Pt impurity in tantalum carbide (#225) (rich limits from the elemental reference phases or the onset of spontaneous vacancy formation, neglecting secondary compound phases) was studied in RPBE on r2SCAN geometries (remark: the same calculation in r2SCAN missed its lab check), where its equilibrium activation energy of diffusion by C vacancies, from its most stable site (Ta-rich) equals 3.00 eV and its equilibrium activation energy of diffusion by C vacancies, from its most stable site (C-rich) equals 3.54 eV.